{"compound": "a-InGaZnO (In:Ga:Zn = 2:1:2)", "system": "Ga atom (neighbours O at 1.84, 1.85 and 1.89 Å; nearest metal Zn at 3.09 Å; 1.8 Å from the defect) with the most spin in its sphere at an O vacancy (charge +1; the missing O was bonded to 2 In, 1 Ga and 1 Zn; nearest metals Ga at 1.8 Å, Zn at 1.9 Å, In at 2.7 Å, In at 2.7 Å and Zn at 3.3 Å)", "method": "DFT (r2SCAN)", "remark": "not checked against measurements; a learned potential made the glass; this method's Ga and In couplings were 30 to 70% too small in two measured radicals; the isotropic part lacks core polarization; this form is never the stable one in HSE06", "a_iso for ⁶⁹Ga [MHz]": 932, "smallest-magnitude ⁶⁹Ga A-tensor principal value [MHz]": 884, "principal value of A(⁶⁹Ga) with the second-largest magnitude [MHz]": 885, "principal ⁶⁹Ga hyperfine coupling constant of largest magnitude [MHz]": 1026}
{"compound": "loss of the cyclo-CCHCHCHCH ligand from Ru(cyclo-CCHCHCHCH)(C2H5)(CO)2* to the Ru(0001) surface, leaving Ru(C2H5)(CO)2*", "method": "harmonic transition-state theory on RPBE//rev-vdW-DF2", "remark": "a ligand is bound by another atom than usual", "log10 of the forward rate constant in s⁻¹ at 200 °C": 1.2, "log10 of the forward rate constant in s⁻¹ at 300 °C": 3.3, "log10 of the forward rate constant in s⁻¹ at 400 °C": 4.7}
{"compound": "IGZO", "space_group": "#10", "system": "Zn-site Al complexed with O-site N, Ga and Zn ordered in rows, charge +1, spin 1/2, on the O site with 2 Ga and 2 Zn at a mean 2.03 Å, about Cs symmetry, nucleus: In with 6 O at 2.15 to 2.23 Å, 3.19 Å from the atom with the most spin", "method": "r2SCAN on HSE06 geometries", "remark": "the isotropic part lacks core polarization", "¹¹⁵In isotropic hyperfine constant [MHz]": -15.5, "axial hyperfine parameter b for indium-115 (with A∥ = a + 2b) [MHz]": -0.44}
{"compound": "Si(100)-(2×1), with one H on each dimer atom, after replacing 1.7 H per nm² by Cl", "system": "1.18 nm² cell", "method": "rev-vdW-DF2//r2SCAN+rVV10", "remark": "r2SCAN+rVV10 missed its lab check on level shifts", "change in vacuum level on surface modification, aligned to the potential in the slab interior [eV]": 0.37}
{"compound": "reaction Ni(CH3C(CH2)CH3)(tmeda)Cl* → Ni(tmeda)Cl* + CH3C(CH2)CH3* on Al/Ni-terminated NiAl(110)", "system": "tmeda: tetramethylethylenediamine", "method": "harmonic transition-state theory on optB88-vdW//rev-vdW-DF2", "remark": "the same calculation in rev-vdW-DF2 missed its lab check on barriers; further bonds break past the saddle", "log10 of the forward rate constant in s⁻¹ at 200 °C": 7.1, "log10 of the forward rate constant in s⁻¹ at 300 °C": 8.3, "log10 of the forward rate constant in s⁻¹ at 400 °C": 9.2, "log₁₀(k_−1/s⁻¹), reverse step, per site with θ = 1 for each reacting adsorbate, T = 300 °C": -1.8}
{"compound": "gas-phase ion-pair formation e⁻ + InH(NMe2)2 → InH(NMe2)⁺ + NMe2⁻ + e⁻", "method": "PBE0-D3(BJ)//ωB97X-D3(BJ)", "remark": "not checked against measurements", "thermochemical reaction threshold ΔE(0 K) [eV]": 8.41}
{"compound": "amorphous In-Ga-Zn oxide (In:Ga:Zn = 3:1:2)", "system": "Zn atom (bonded to 5 O; 2.45 Å from the defect) at interstitial H (charge -1; as H on metal; nearest metals In at 1.7 Å, Zn at 2.4 Å, Zn at 2.4 Å, Zn at 2.5 Å and In at 2.8 Å)", "method": "DFT (r2SCAN)", "remark": "not checked against measurements; a learned potential made the glass; usually not the lowest form at this charge; without the cell's charged background, about 0.2 eV higher per unit of positive charge; with the core hole its sign may differ", "initial-state ΔBE(Zn 1s) vs. the Zn mean in the defect-free film [eV]": -0.48, "ΔEB(Zn 1s, initial state) with respect to the same site in the defect-free cell [eV]": -0.06}
{"compound": "Pd5InP", "space_group": "#123", "system": "r2SCAN structure", "method": "r2SCAN+SOC + Boltzmann transport with a constant relaxation time", "remark": "the same calculation in r2SCAN missed its lab check on Hall coefficients for a constant mean free path; a component's sign depends on the scattering that is assumed", "ordinary low-field Hall coefficient RH for B ∥ a at 295 K (negative for electrons) [×10⁻¹⁰ m³/C]": 2.14, "low-field ordinary RH (295 K, H ∥ c) [×10⁻¹⁰ m³/C]": 3.18, "direction-averaged ordinary low-field Hall coefficient RH at 295 K (negative for electrons) [×10⁻¹⁰ m³/C]": 2.49}